First-principles data

formula & case & method & remark & result \\
\hline
gaseous TaCl2(OEt) & name: dichloro(ethoxo)tantalum & ωB97M-V//ωB97X-D3(BJ) & spin-contaminated & multiplicity of the electronic ground state 1 \\
gaseous RhClBr2⁻ & anion of: dibromochlororhodium & ωB97M-V//ωB97X-D3(BJ) & a ground state's spin is unsure & multiplicity of the electronic ground state 4 \\
gaseous CoOCl2⁻ & anion of: dichlorooxocobalt & ωB97M-V//ωB97X-D3(BJ) & - & multiplicity of the electronic ground state 5 \\
gaseous Co(MeCp)2 & - & ωB97M-V//PBE0-D3(BJ) & a ground state's spin is unsure & ground-state spin multiplicity (2S+1) 2 \\
gaseous Cr(iPr-amd)3 & iPr-amd: N,N'-diisopropylacetamidinato & ωB97M-V//PBE0-D3(BJ) & - & ground-state spin multiplicity (2S+1) 4 \\
gaseous ReCl6 & - & ωB97M-V//PBE0-D3(BJ) & spin-orbit coupling is treated only roughly & ground-state spin multiplicity (2S+1) 2 \\
gaseous MoF(OH)⁺ & cation of: fluoro(hydroxo)molybdenum & ωB97M-V//ωB97X-D3(BJ) & - & multiplicity of the electronic ground state 4 \\
gaseous CrI⁻ & anion of: chromium monoiodide & ωB97M-V//ωB97X-D3(BJ) & a ground state's spin is unsure & multiplicity of the electronic ground state 7 \\
gaseous PHBr⁻ & anion of: bromohydridophosphorus & ωB97M-V//ωB97X-D3(BJ) & - & multiplicity of the electronic ground state 1 \\
gaseous W(CO)(NH3)⁺ & cation of: ammine(carbonyl)tungsten & ωB97M-V//ωB97X-D3(BJ) & - & multiplicity of the electronic ground state 6 \\
gaseous IrH(SiH3)Cl3 & - & ωB97M-V//ωB97X-D3(BJ) & a ground state's spin is unsure; a species has a lower, rearranged form & ground-state spin multiplicity (2S+1) 1 \\
gaseous PI⁺ & cation of: phosphorus monoiodide & ωB97M-V//ωB97X-D3(BJ) & - & multiplicity of the electronic ground state 2 \\
gaseous TaF3(OH)⁻ & anion of: trifluoro(hydroxo)tantalum & ωB97M-V//ωB97X-D3(BJ) & - & multiplicity of the electronic ground state 1 \\
gaseous Bi(NMe2)2 & - & ωB97M-V//PBE0-D3(BJ) & - & ground-state spin multiplicity (2S+1) 2 \\
gaseous RhH(PF3)⁻ & anion of: hydrido(trifluorophosphine)rhodium & ωB97M-V//ωB97X-D3(BJ) & - & multiplicity of the electronic ground state 2 \\
gaseous CuCp⁺ & cation of: (cyclopentadienyl)copper & ωB97M-V//ωB97X-D3(BJ) & - & multiplicity of the electronic ground state 2 \\